Calculated properties

Within r²SCAN+D4, BiSbTe2S in R3m is found to have a shear modulus of 18 GPa and a tensile modulus of 44 GPa. CsLuZnS3 in Cmcm, no. 63 was studied in r2SCAN, where its shear modulus equals 22 GPa and its tensile modulus equals 53 GPa. Fe2Pt3Al in Cmmm was studied in r2SCAN, where its shear modulus equals 92 GPa and its tensile modulus equals 242 GPa. MgAlCrO4 in Imma was studied in r2SCAN, where its shear modulus equals 93 GPa and its tensile modulus equals 240 GPa. rock-salt BaS was studied in r²SCAN+rVV10, where its shear modulus equals 27 GPa and its tensile modulus equals 67 GPa. Sr3Al2As4 in C2/c was studied in r2SCAN, where its shear modulus equals 30 GPa and its tensile modulus equals 74 GPa. Ta5Ga2Ge in I4/mcm was studied in r2SCAN, where its shear modulus equals 88 GPa and its tensile modulus equals 231 GPa. Within r2SCAN, Nb48GaSi15 in P1 is found to have a shear modulus of 77 GPa and a tensile modulus of 203 GPa. Nb2GeC MAX phase was studied in r2SCAN, where its shear modulus equals 108 GPa and its tensile modulus equals 276 GPa. Within PBEsol, La2MgCo2 in Cmmm, no. 65 is found to have a shear modulus of 18 GPa and a tensile modulus of 47 GPa. Within r2SCAN, NbRu2Be in Fm-3m, no. 225 is found to have a shear modulus of 85 GPa and a tensile modulus of 228 GPa. Within r2SCAN, Co3InSn2 in P6/mmm, no. 191 is found to have a shear modulus of 66 GPa and a tensile modulus of 164 GPa.